formula	symmetry	case	method	remark	result
In3Ga21Te11BrS12	P31m	-	r2SCAN+D3(BJ)	-	calculated energy of the lowest unoccupied state relative to the highest occupied state 0.000 eV
hexagonal GaTe	P63/mmc	Lu substituting for Te, 25% Lu	HSE06+D3(BJ)	-	calculated energy of the lowest unoccupied state relative to the highest occupied state 0.000 eV
monoclinic In₇GaAs₅Sb₃	Pm	-	LDA	-	calculated energy of the lowest unoccupied state relative to the highest occupied state 0.000 eV
trigonal Pb₂SnSTe₂	P3̄m1	-	PBEsol	-	calculated energy of the lowest unoccupied state relative to the highest occupied state 0.108 eV
CuAu-type copper indium disulfide	-	nickel on the indium site (Ni_In), 1 in 8	r2SCAN+rVV10	doubtful: the moment doesn't fit the electron count, so bands are partly filled on this k-mesh	calculated energy of the lowest unoccupied state relative to the highest occupied state 0.000 eV
monoclinic La₂NiZnO₆	C2/m	neutral lanthanum-site vacancy (V_La), 40-atom cell	HSE06	-	calculated energy of the lowest unoccupied state relative to the highest occupied state 0.000 eV; largest local spin magnetic moment μ_spin 0.699 μ_B
monoclinic Mo₄SSe₂Te₅	Cm	nitrogen on the selenium site (N_Se) (site 2 of 2), 1 in 4	HSE06	-	calculated energy of the lowest unoccupied state relative to the highest occupied state 0.000 eV
monoclinic Cu₂HgSnSSe₃	Cm	indium on the tin site (In_Sn), 1 in 4	PBEsol	-	calculated energy of the lowest unoccupied state relative to the highest occupied state 0.000 eV
orthorhombic HfZr₂Pt₄Sb₄	Fmm2	cobalt on the platinum site (Co_Pt), 1 in 12	DD-RSH-CAM	doubtful	calculated energy of the lowest unoccupied state relative to the highest occupied state 0.000 eV; total magnetization of the cell 1 μ_B; largest local spin magnetic moment μ_spin 2.001 μ_B
trigonal Bi₃Te₂Se	P3̄m1	antimony on the bismuth site (Sb_Bi) (site 2 of 3), 1 in 18	rVV10	-	calculated energy of the lowest unoccupied state relative to the highest occupied state 0.000 eV
tetragonal VTaO₄	I4₁md	hafnium on the tantalum site (Hf_Ta), 1 in 6	r²SCAN	-	calculated energy of the lowest unoccupied state relative to the highest occupied state 0.000 eV
Ta3Nb3AsP5	Cm	neutral P vacancy (next to 2 Nb and 4 Ta), 36-atom cell	MS-B86bl	-	calculated energy of the lowest unoccupied state relative to the highest occupied state 0.000 eV
hexagonal tungsten silicide	-	ruthenium on the tungsten site (Ru_W), 1 in 9	PBEsol	-	calculated energy of the lowest unoccupied state relative to the highest occupied state 0.000 eV
monoclinic AgCd₂GaS₂Se₂	Cm	bismuth on the selenium site (Bi_Se) (next to 3 Cd and 1 Ga), 1 in 8	HSE06	doubtful: the moment doesn't fit the electron count, so bands are partly filled on this k-mesh	calculated energy of the lowest unoccupied state relative to the highest occupied state 0.000 eV; total magnetization of the cell 0.500 μ_B; largest local spin magnetic moment μ_spin 0.170 μ_B
hexagonal LiF₂H	P6₃/mmc	neutral hydrogen-site vacancy (V_H), 32-atom cell	ωB97X	-	calculated energy of the lowest unoccupied state relative to the highest occupied state 9.678 eV; total magnetization of the cell 1 μ_B; largest local spin magnetic moment μ_spin 0.461 μ_B
fergusonite yttrium orthoniobate	C2/c	molybdenum on the yttrium site (Mo_Y), 1 in 4	GW (G0W0@r2SCAN)	-	calculated energy of the lowest unoccupied state relative to the highest occupied state 2.547 eV